Formula  Space group  Functional  Result
tetragonal MnGeAsO  P4/nmm  r2SCAN+rVV10  unscreened plasma energy of free electrons 2.89 eV; least unscreened plasma energy over polarisations 0.69 eV; lowest plasmon 16.29 eV; sunlight absorbed by an opaque piece 63 %; daylight through a 10 nm film 47 %; width of hyperbolic range 0.02 eV
orthorhombic (H3O)BePO4  Pna21  DFT (r2SCAN)  electrons per atom (filled shells, H 1s) 0.4; band centre from the valence band top (filled shells, H 1s) -8.17 eV; electrons per atom (filled shells, P 3p) 1.1; band centre from the valence band top (filled shells, P 3p) -5.13 eV; electrons per atom (filled shells, O 2p) 5.0; band centre from the valence band top (filled shells, O 2p) -3.31 eV
CaLa2Ga  Cmcm  DFT (r2SCAN)  states at the Fermi level per eV per atom of its element (Ca 3d) 0.43; states at the Fermi level per eV per atom of its element (La 5d) 0.94; states at the Fermi level per eV per atom of its element (La 4f) 0.099; states at the Fermi level per eV per atom of its element (Ga 4s) 0.029; states at the Fermi level per eV per atom of its element (Ga 4p) 0.51
hexagonal Hf3PtAl3Ge2  P-62m  DFT (r2SCAN)  interband ε2 (3 eV) 18; interband ε2 (5 eV) 12